Simulation summary

Task: estimate the r2SCAN meta-GGA result for Sr2AuSn (#123).
Answer: real part of the dielectric function at 633 nm -3.2 and imaginary part of the relative permittivity at 633 nm 13

Task: estimate the r2SCAN meta-GGA result for Cu2Sb3 (#167).
Answer: real part of the dielectric function at 633 nm -29 and imaginary part of the relative permittivity at 633 nm 23

Q: What does r2SCAN meta-GGA give for Hf4CuGe4 (#12)?
A: The real part of the dielectric function at 633 nm is 5.1 and the imaginary part of the relative permittivity at 633 nm is 19.

Task: estimate the r2SCAN meta-GGA result for YMg2 (#62).
Answer: real part of the dielectric function at 633 nm -4.7 and imaginary part of the relative permittivity at 633 nm 18

Q: What does r2SCAN meta-GGA give for Ba2RhPdGe (#129)?
A: The real part of the dielectric function at 633 nm is 4.0 and the imaginary part of the relative permittivity at 633 nm is 12.

Q: What does r2SCAN meta-GGA give for ScCu2Sn2 (#139)?
A: The real part of the dielectric function at 633 nm is -3.2 and the imaginary part of the relative permittivity at 633 nm is 20.

Q: What does r2SCAN meta-GGA give for TiPt7 (I4/mmm)?
A: The real part of the dielectric function at 633 nm is -14 and the imaginary part of the relative permittivity at 633 nm is 31.

Q: What does r2SCAN meta-GGA give for FrTl2In (#11)?
A: The real part of the dielectric function at 633 nm is -1.6 and the imaginary part of the relative permittivity at 633 nm is 17.